Within DFT (r2SCAN), NaK3ZrSe2S2 [Cmm2, no. 35] (remark: doubtful) is found to have a hole conductivity effective mass (directional harmonic mean) of 4.297 mₑ.
MgCd4Zn3S8 [P3m1, no. 156] was studied in DFT-LDA, where its hole conductivity effective mass (directional harmonic mean) equals 0.447 mₑ.
Within DFT (r2SCAN), Ba2SnI6 [R-3m, no. 166] (using the Sr2SnI6 cell parameters) (remark: doubtful) is found to have a hole conductivity effective mass (directional harmonic mean) of 1.672 mₑ.
cotunnite (PbCl2) [Pnma] (+2.25% shear strain between [010] and [100]) was studied in rev-vdW-DF2, where its hole conductivity effective mass (directional harmonic mean) equals 2.036 mₑ.
Within HSE06+D3, BrI [Cmcm, no. 63] ((001)-plane biaxial strain: -3%) (remark: doubtful) is found to have a hole conductivity effective mass (directional harmonic mean) of 1.435 mₑ.
CH3F [P21/c, no. 14] was studied in TASK (remark: doubtful), where its hole conductivity effective mass (directional harmonic mean) equals 3.193 mₑ.
BeCd2SSe2 [Imm2, no. 44] was studied in DFT (r2SCAN), where its hole conductivity effective mass (directional harmonic mean) equals 0.340 mₑ, its Voigt–Reuss–Hill shear modulus equals 21.71 GPa, its VRH Young's modulus equals 58.44 GPa, its Poisson's ratio (Voigt–Reuss–Hill average) equals 0.346 and its longitudinal wave velocity of the polycrystalline aggregate equals 4.289 km/s.
C4H4O2 [P-1, no. 2] (at 1 GPa) was studied in r²SCAN+D3(BJ) (remark: doubtful), where its hole conductivity effective mass (directional harmonic mean) equals 2.817 mₑ.
Be4ZnTe5 [I-4m2, no. 119] was studied in DFT (PBEsol), where its hole conductivity effective mass (directional harmonic mean) equals 0.284 mₑ.
Within GLLB-SC, B8 BeSe (at 4 GPa) is found to have a hole conductivity effective mass (directional harmonic mean) of 0.402 mₑ.
Within DFT (PBEsol), TlAg2AuS2 [C2/c] is found to have a hole conductivity effective mass (directional harmonic mean) of 0.907 mₑ.
Y3Cu3SeS5 [P31m] was studied in DFT (PBEsol), where its hole conductivity effective mass (directional harmonic mean) equals 0.401 mₑ.
Within r²SCAN+rVV10, SbGaS3 [R3m, no. 160] is found to have a hole conductivity effective mass (directional harmonic mean) of 0.667 mₑ.
Zn3Se2Te [I-4m2, no. 119] (uniaxial strain ∥ [100]: +3%, transverse dimensions constant) was studied in WC+SOC, where its hole conductivity effective mass (directional harmonic mean) equals 0.128 mₑ.
Within r²SCAN+D3(BJ), ScAuP2Se6 [P-31c] is found to have a hole conductivity effective mass (directional harmonic mean) of 1.018 mₑ.
Within DFT (PBEsol), MgCd2Te3 [Cc, no. 9] (-0.5% axial strain in the [010] direction) is found to have a hole conductivity effective mass (directional harmonic mean) of 0.280 mₑ, an energy relative to the unstrained structure of 0.122 meV atom⁻¹ and a stress along the uniaxial loading direction (positive for tension) of -0.190 GPa.